An added Si atom (bonded to 8 Mo at 2.47 to 3.05 Å; 0.4 Å into the electrode from the electrode's outer plane) at Si on Mo's site (0.4 Å into the electrode from the electrode's outer plane) in a stack of Mo(110)/m-HfO2(010)/Mo(110) stack with 5.6 extra O atoms per nm² was studied in PBEsol ΔSCF on r2SCAN geometries (remark: atoms' shifts narrowly missed their lab check; one small model of the interface; includes a wider rearrangement of the stack), where its Si 2p core-electron binding energy (CEBE) from the Fermi level, with one-line calibration to experiment equals 99.40 eV.
Within PBEsol ΔSCF on r2SCAN geometries, a Si atom (bonded to 4 O at 1.58 to 1.69 Å; bonded to the added O; 2.8 Å into the amorphous SiO2 from the electrode's outer plane) at interstitial O (1.8 Å into the amorphous SiO2 from the electrode's outer plane) in a stack of TiN(001)/a-SiO2/TiN(001) stack with 1.7 extra O atoms per nm² (remark: atoms' shifts narrowly missed their lab check; one small model of the interface; the oxide's binding energies are probably too high) is found to have a Si 2p core-electron binding energy (CEBE) from the Fermi level, with one-line calibration to experiment of 102.79 eV.